Calculated properties

crystal & symmetry & case & method & remark & surface energy γ [J m-2] \\
\hline
Fe3Ge & Fm-3m, no. 225 & (110) facet, 6.0 Å thick film & PET-OMat-S (machine-learned potential) & - & 1.8 \\
Ag2Mg5Ca & Immm, no. 71 & (100) facet, 9.0 Å thick film & PET-OMat-S (machine-learned potential) & - & 0.7 \\
Bi2In2Au3 & C2/m, no. 12 & (001) facet, 11.5 Å thick film & PBEsol & - & 0.3 \\
CdNaSbS3 & C2/c, no. 15 & (110) facet, 8.5 Å thick film & PBEsol & - & 0.4 \\
SrYSe2F & P4/nmm & (100) surface, 8.1 Å film & r²SCAN+D3(BJ)-ATM & - & 0.8 \\
lead diselenide (PbSe2) & Pa-3, no. 205 & (110) facet, 5.1 Å thick film & TM & doubtful: it includes the strain energy of another functional's geometry & 0.3 \\
AuNiPd2 & R-3m, no. 166 & (11-20) facet, 6.9 Å thick film & PBEsol & - & 1.8 \\
GaMoO4F & P4/nmm & (100) surface, 13.6 Å film & SevenNet-l3i5+D3(BJ) (machine-learned potential) & - & 0.5 \\
NbZr2CN2 & P-3m1, no. 164 & (10-10) facet, 11.1 Å thick film & SOGGA & doubtful: it includes the strain energy of another functional's geometry & 2.7 \\
manganese monoboride (MnB) & Cmcm, no. 63 & (001) facet, 13.2 Å thick film & HSEsol & doubtful: it includes the strain energy of another functional's geometry & 2.8 \\
Co3Ru2 & Immm, no. 71 & (001) facet, 12.6 Å thick film & r2SCAN & - & 3.0 \\
SnHfGe2O8 & Imm2, no. 44 & (100) facet, 9.8 Å thick film & MACE-MPA-0 (machine-learned potential) & - & 0.8 \\
SrPt3Si2 & P63/mmc & (10-10) surface, 10.9 Å film & PBEsol & - & 1.7 \\
In2Ti4C & I41/amd, no. 141 & (001) facet, 12.7 Å thick film & PET-OMat-S (machine-learned potential) & - & 0.9 \\
CuY3Mg3Si2 & P-62m, no. 189 & (10-10) facet, 18.5 Å thick film & SOGGA & doubtful: it includes the strain energy of another functional's geometry & 1.5 \\
Hf3Mn2Pd & P4/mmm & (110) surface, 9.0 Å film & HSE06 & doubtful: it includes the strain energy of another functional's geometry & 0.8 \\